(100)-oriented ordered AlP₀.₅As₀.₅ surface in Pca2₁, orthorhombic, 13.6 Å film / PBEsol / ionisation energy 5.5 eV
CoGe₂LaSi in Fmm2, orthorhombic / r2SCAN / bulk elastic modulus 108 GPa
AlPd₃Zn₂Zr₃ in Amm2, orthorhombic, neutral point defect v_Zn, 27-atom cell, from the pure elements / r2SCAN / formation enthalpy 2.0 eV
Pt₄V in I4/m, tetragonal / BEEF-vdW (remark: doubtful: it includes the strain energy of another functional's geometry) / formation enthalpy -0.3 eV per atom
RbKMn2F6 in I-42m / DD-RSH-CAM (remark: not the ground state) / computed band-gap energy 8.1 eV
(10-10)-oriented In₃RhSn₂Sr₃ surface in P-62m, hexagonal, 20.0 Å film / PBEsol / surface energy γ 0.7 J/m2
(010)-oriented AuI₃Na surface in C2/m, monoclinic, 8.1 Å film / r2SCAN / ionisation energy 6.6 eV
Ag2HgSiSe2Te2 in Aem2 / r2SCAN / density ρ 6.179 g/cm3 / mean nearest-neighbor separation 2.509 angstrom / unit-cell edge length a 8.859 angstrom / unit cell dimension b 8.867 angstrom / c-axis length 11.73 angstrom / average distance from Ag to its 4 nearest neighbors 2.742 angstrom
hcp Al in P63/mmc, (10-11) surface, 15.3 Å film / r²SCAN+D3(BJ)-ATM / mean density of states in a window of roughly ±0.2 eV centred on E_F 0.362 states/eV per atom
ScCoPtGa in F-43m / mTASK / net magnetization 0.3 μ_B/atom
CrAlF6 in R-3, (11-20) surface, 5.0 Å film / HSE06 / electron affinity 5.8 eV
Br₃RbV in P6₃/mmc, hexagonal / HSE06 / computed band-gap energy 3.3 eV
(100)-oriented As₆CoPd surface in C2/m, monoclinic, 8.4 Å film / PBEsol / surface energy γ 0.9 J/m2
Pd₃S₂Sb₂ in I2₁3, cubic, neutral point defect v_Sb, 28-atom cell, from the pure elements / HSE06 (remark: doubtful: it includes the strain energy of another functional's geometry) / formation enthalpy 0.4 eV
HfSn2GeO8 in Cmmm, (100) surface, 9.9 Å film / HSE06 / electron affinity 5.2 eV
keatite (O₂Si) in P4₃2₁2, tetragonal / HSEsol / computed widest band gap in the vicinity of the Fermi level 7.498 eV / computed occupied-unoccupied gap 7.498 eV; vs measured: O2Si (quartz, P3121): band gap = 9.0 eV (approximate)
Cu₂InO₄ in I4₁/a, tetragonal, neutral point defect Heᵢ, 28-atom cell / PBEsol / mean density of states in a window of roughly ±0.4 eV centred on E_F 0.416 states/eV per atom / spin polarisation of the electronic states near the Fermi level 11.59 % / total magnetic moment per cell 1.754 μB / largest atomic spin magnetic moment 0.321 μB
L12 Ni₃Sn in Pm-3m, cubic, point defect W_Sn, 1 in 8 / r2SCAN / unit-cell edge length a 3.676 angstrom / average distance from the dopant site to its 12 nearest neighbors 2.532 angstrom / volume change per atom -1.019 %
Ge3Bi2Te6 in Cm, Sb substituting for Te (site 4 of 6), 1 in 18 / HSE06 (remark: doubtful: it includes the strain energy of another functional's geometry) / substitution energy E_sub 0.5 eV
cubic CTa / r2SCAN / mean density of states in a window of roughly ±0.4 eV centred on E_F 0.303 states/eV per atom
ordered In₀.₇₅Al₀.₂₅P in R-3m, rhombohedral, neutral point defect v_P (next to 3 Al and 3 In), 32-atom cell, from the pure elements / SevenNet-0 (machine-learned potential) / formation enthalpy 1.3 eV
InPd₂Zn in Fm-3m, cubic / PBEsol / average volume per atom 16 Å3/atom
F₆GaRu in R-3, rhombohedral, neutral point defect v_Ru, 32-atom cell / LDA+U (remark: doubtful) / computed widest band gap in the vicinity of the Fermi level 0.787 eV
Al₅Cu in P-3m1, trigonal, point defect Ag_Cu, 1 in 4 / r2SCAN / unit-cell edge length a 2.824 angstrom / c-axis length 13.30 angstrom / average distance from the dopant site to its 12 nearest neighbors 2.747 angstrom / volume change per atom 1.685 %
(010)-oriented CuLaNiY surface in Amm2, orthorhombic, 11.3 Å film / r2SCAN / mean nearest-neighbor separation 2.717 angstrom / z_max − z_min of the slab's atomic positions 9.530 angstrom / shortest interatomic contact 2.550 angstrom
IrNb₄Pd₃Si₄ in Pm, monoclinic, point defect Mo_Nb (site 3 of 4), 1 in 8 / HSE06 / mean density of states in a window of roughly ±0.4 eV centred on E_F 0.357 states/eV per atom
AlIr₂SrTa in I-4m2, tetragonal / r2SCAN / formation enthalpy -0.7 eV per atom
(010)-oriented AgFO surface in C2/m, monoclinic, 7.2 Å film / HISS (remark: doubtful: the cell's symmetry or starting geometry may have kept it from a lower structure) / computed band-gap energy 1.3 eV
(11-20)-oriented ordered Cs₀.₅Rb₀.₅YSe₂ surface in P-6m2, hexagonal, 6.3 Å film / N12-SX / computed smallest valence-to-conduction band gap at the same k-point 2.499 eV
Pb₆SSe₂Te₃ in P3m1, trigonal, point defect Ga_Pb (site 1 of 6), 1 in 18 / r2SCAN / unit-cell edge length a 4.470 angstrom / c-axis length 21.83 angstrom / average distance from the dopant site to its 6 nearest neighbors 2.956 angstrom / volume change per atom -0.349 %
TiAl2 in P63/mmc / rev-vdW-DF2 / mean density of states in a window of roughly ±0.4 eV centred on E_F 0.508 states/eV per atom
Ba₂InMg₆ in C2/m, monoclinic, point defect Sr_Ba, 1 in 8 / WC (remark: doubtful: it includes the strain energy of another functional's geometry) / substitution energy E_sub 0.0 eV